crystal & space group & system & theory & remark & result \\
\hline
V_O–La complex (2 La in place of 2 Hf adjacent to the vacancy) near the HfO$_2$/SiO$_2$ interface (both amorphous) & - & a-HfO$_2$ side of interface 1, d = 1.2 Å & TASK & one site in one model; a nearby site is lower; a lower state of another sort isn't counted; the same calculation in HSE06 missed its lab check & (0/-1) charge transition level above the VBM of amorphous HfO$_2$ 3.39 eV \\
a-In–Ga–Zn–O with cation ratio In:Ga:Zn = 5:1:6 & - & O atom (bonded to 1 Ga and 3 Zn; 3.57 Å from the defect) at an O vacancy with one H 2.7 Å away (charge -1; as H on metal; the missing O was bonded to 1 In and 3 Zn; the metals nearest to the vacant site are Zn at 1.6 Å, Zn at 1.8 Å, In at 2.0 Å, Zn at 2.2 Å and Zn at 3.1 Å) & LAK on r2SCAN geometries & such values missed their lab check; a learned potential made the glass; it may ionize in a larger cell; metals trap two of the electrons, and in HSE06 such forms are almost never as stable as charge +1 & ¹⁷O QCC (C_Q) -3.79 MHz \\
diamond cubic Si & Fd-3m & Zn on Si's site next to interstitial Ni, charge -1, spin 1/2, about Cs symmetry, nucleus: Si with 4 Si at 2.33 to 2.36 Å, 4.52 Å from the atom with the most spin, mean of 2 alike & r2SCAN on HSE06 geometries & the isotropic part lacks core polarization & isotropic hyperfine constant a(²⁹Si) -28.1 MHz; axial spin-dipolar term b of the ²⁹Si A-tensor (A∥ = a$_{iso}$ + 2b) -3.79 MHz \\
H at an interstitial site in amorphous In-W oxide (In:W = 14:1 at. ratio) & - & 156-atom model no. 5, E$_F$ = E$_{CBM}$, chemical potential from ½H$_2$ & DFT-r2SCAN & a learned potential made the glass; not checked against measurements & minimum formation energy among the sites for charge +1 -1.65 eV; energy of formation at the most favourable site (charge -1, only the hydride included at -1) 1.19 eV; minimum E$_{form}$ over sites (q = -1, hydroxyl next to 2 trapped electrons) 0.40 eV \\